Computed values

formula & space group & case & functional & remark & formation energy [eV] \\
\hline
trigonal HgSb$_2$ & P-3m1, #164 & neutral Hg-site vacancy, 27-atom supercell, Sb-rich conditions & r2SCAN+rVV10 & doubtful: it includes the strain energy of another functional's geometry & 0.43 \\
Sb$_2$SeTe$_2$ & - & neutral antisite Te on the Se sublattice in a sheet, 20-atom supercell, referenced to the pure elements & PET-OMat-S (machine-learned potential) & - & 0.15 \\